DFT results

rhombohedral HgGaSbTe (R3m, no. 160)
functional: r2SCAN
remark: doubtful: two programs disagree under PBEsol
average κ$_{L}$ at 300 K: 2.224 W/(m K)
c-axis lattice thermal conductivity at 300 K: 1.698 W/(m K)
directionally averaged lattice thermal conductivity at 300 K without isotope scattering: 2.241 W/(m K)